Calculated properties

Calculations on a Ge_C center (site 1 of 2) in Ta5Nb5C2N3 (No. 156) (doped with 16.7% germanium) with r2SCAN yield a lattice constant a of 3.144 Å, a lattice constant c of 24.51 Å, a mean distance from the doped site to its 6 nearest neighbours of 2.405 Å and a change in volume per atom of 2.187 %.
Calculations on Mn substituting for Mo (site 2 of 2) in Mo2Ru3Co3 (P-6m2) (1 in 6) with r2SCAN yield a lattice constant a of 5.287 Å, a lattice constant c of 4.142 Å, a mean distance from the doped site to its 12 nearest neighbours of 2.589 Å and a change in volume per atom of -1.499 %.